| crystal | symmetry | system | method | remark | result |
|---|---|---|---|---|---|
| LaPtAs | P-6m2 | Hf substituting for La, 1 in 12 | PET-MAD-S 1.6 (machine-learned potential) | - | ΔE$_{sub}$ 1.64 eV |
| Rh4CuZnGa2 | P4/mmm | Pb substituting for Ga (site 2 of 2), 1 in 8 | r²SCAN+SOC | - | density of states within about 0.4 eV of the Fermi energy 0.565 states/eV per atom |
| triclinic MgZn$_{7}$Se$_{2}$Te$_{6}$ | P1 | neutral native Te interstitial, 32-site supercell, all Δμ = 0 relative to the elemental phases | PBEsol | - | ΔE$_{f}$ 1.95 eV |
| tetragonal Zr$_{4}$RhCo | I422 | neutral B at an interstitial site, 24 atoms/cell | r²SCAN | - | largest host-atom relaxation distance 0.462 Å |
| orthorhombic CsKZnSn | Ama2 | - | PBEsol | - | harmonic average of the effective mass of holes over crystal directions 1.538 m_e; arithmetic mean of the Voigt and Reuss shear moduli 5.49 GPa; Hill-averaged Young's modulus 14.54 GPa; Poisson's ratio (Voigt–Reuss–Hill average) 0.324; longitudinal wave speed c$_{L}$ in a polycrystal 2.339 km s⁻¹ |
| tetragonal Fe$_{4}$CoGa | P4/mmm | (110) facet, 8.1 Å thick | HSE06 | doubtful: the cells may be in different spin or electronic states, so their differences needn't come from the stated change | density of states within about 0.2 eV of the Fermi energy 0.273 states/eV per atom; spin polarization ratio near the Fermi energy -7.37 %; maximum atom-resolved spin moment 3.277 μ_B |
| triclinic Pb$_{7}$STe$_{6}$ | P$\bar{1}$ | In at the Pb position (site 4 of 4), substituted fraction x = 1/14 | r²SCAN+SOC | doubtful: it includes the strain energy of another functional's geometry | ΔE$_{sub}$ 0.28 eV |
| AlOCl | Pca21 | sheet, 2 layers | r²SCAN+D3(BJ) | - | E$_{vac}$ − E$_{VBM}$ 8.43 eV |
| tetragonal SrPd$_{4}$Si$_{2}$ | P4$_{2}$/mnm | (001) facet, 9.4 Å thick | HSE12s | doubtful | density of states within about 0.2 eV of the Fermi energy 0.544 states/eV per atom |
| trigonal TaW$_{3}$Se$_{5}$Te$_{3}$ | P3m1 | Cl at the Se position (site 1 of 5), substituted fraction x = 1/15 | rVV10 | - | density of states within about 0.4 eV of the Fermi energy 0.373 states/eV per atom |
| tetragonal Ta$_{3}$NbRu$_{4}$ | I4/mmm | - | MACE-MPA-0 (machine-learned potential) | doubtful: the cell and its end members may not have kept one structure | mixing energy relative to TaRu and NbRu in the P4/mmm structure -1.537 meV atom⁻¹ |
| Sc3Pd2Al3Si | P31m | Ag substituting for Pd, 1 in 12 | r²SCAN | - | ΔE$_{sub}$ 1.58 eV |
| CdC2O4 | P21/c | Ge substituting for C, 1 in 8 | r²SCAN | - | theoretical largest energy gap near the Fermi level 3.332 eV; theoretical highest occupied to lowest unoccupied eigenvalue gap 3.332 eV |
| monoclinic BaYMnS$_{4}$ | P2$_{1}$/m | Ca at the Ba position, substituted fraction x = 1/4 | HSE03 | - | net magnetic moment of the simulation cell (spin only) 16 μ_B; maximum atom-resolved spin moment 3.690 μ_B |
| Y3Rh2NiIn3 | P-62m | - | PBEsol | - | average volume per atom 20.1 Å^3/atom |
| Fr2WF6 | Fm-3m | Sb substituting for W, 1 in 4 | PBEsol | - | density of states within about 0.4 eV of the Fermi energy 0.701 states/eV per atom |
| hexagonal BaPb$_{2}$Br$_{3}$I$_{3}$ | P$\bar{6}$ | - | PET-OMat-S+D3(BJ) (machine-learned potential) | - | average volume per atom 33.3 Å^3/atom |
| Fe7Co | Fm-3m | - | MEAM (force field) | - | arithmetic mean of the Voigt and Reuss shear moduli 52.97 GPa; Hill-averaged Young's modulus 145.2 GPa; single-crystal elastic constant C11 217.6 GPa; single-crystal elastic constant C12 172.0 GPa; single-crystal elastic constant C44 92.05 GPa; frequency of the highest optical mode at Γ in the computed cell 265.9 cm⁻¹ |
| hexagonal ErAuSn | P6$_{3}$mc | - | PBEsol | - | density of states within about 0.2 eV of the Fermi energy 2.708 states/eV per atom; spin polarization ratio near the Fermi energy -89.44 %; maximum atom-resolved spin moment 2.537 μ_B |
| Au$_{3}$Sn$_{2}$Sb | - | thin (110)-oriented layer, approximately 13 Å thick, indexed in the ordered unit cell, with Si on the outermost Sn sites | PBEsol | doubtful | density of states within about 0.2 eV of the Fermi energy 0.418 states/eV per atom |
| trigonal Ti$_{3}$S$_{4}$Se$_{2}$ | P3m1 | neutral vacant S site (site 4 of 4), 36 atoms/cell | HSE06+D3(BJ) | - | density of states within about 0.4 eV of the Fermi energy 0.234 states/eV per atom |
| trigonal Co$_{2}$NiTe$_{6}$ | P$\bar{3}$1m | 2D slab, 2-layer stack | r²SCAN+rVV10 | - | energy of cleavage 0.62 J/m^2 |
| monoclinic Cd$_{5}$S$_{2}$Se$_{2}$Te | Cm | (010) facet, 4.3 Å thick | PET-OMAD-S (machine-learned potential) | - | surface energy σ 0.28 J/m^2 |
| La2BiO2 | I4/mmm | N substituting for O, 1 in 10 | PBEsol | - | ΔE$_{sub}$ 4.10 eV |
| Ba$_{2}$Zn | - | thin (110)-oriented layer, roughly 12 Å in thickness, outermost Ba sites occupied by Ca | HSE06 | - | density of states within about 0.2 eV of the Fermi energy 0.754 states/eV per atom |
| monoclinic Au$_{6}$Ag$_{2}$Zn$_{3}$ | C2/m | - | PET-OMat-S (machine-learned potential) | - | average volume per atom 17.0 Å^3/atom |
| TaS2 | R-3m | Mo substituting for Ta, 1 in 8 | HISS | - | density of states within about 0.4 eV of the Fermi energy 0.390 states/eV per atom |
| orthorhombic La$_{2}$Y$_{2}$PtCu$_{3}$ | Pmm2 | - | HSE06 | - | ΔH$_{f}$ -0.50 eV atom⁻¹ |
| monoclinic SrGa$_{4}$O$_{7}$ | C2/c | H at the O position (site 4 of 4), substituted fraction x = 1/14 | r²SCAN | - | lattice constant a 13.65 Å; b 9.325 Å; cell parameter along the c axis 5.702 Å; mean dopant-site bond length (CN = 3) 2.098 Å; change in average atomic volume 1.618 % |
| orthorhombic RbAlS$_{2}$ | Ama2 | - | N12 | - | average electron effective mass 0.39 m_e |
| orthorhombic Mn$_{2}$Pt$_{6}$Ni | Fmmm | (001) facet, 11.6 Å thick | LDA | not the ground state | density of states within about 0.2 eV of the Fermi energy 1.087 states/eV per atom; spin polarization ratio near the Fermi energy 38.82 %; maximum atom-resolved spin moment 3.618 μ_B |
| Ba2SrIn2As4 | C2/m | - | HSE06 | - | lattice constant a 16.75 Å; b 4.353 Å; cell parameter along the c axis 7.901 Å; mass density 5.435 g/cm^3; mean distance to the closest neighbouring atom 2.850 Å; conventional unit cell angle β 109.0 deg |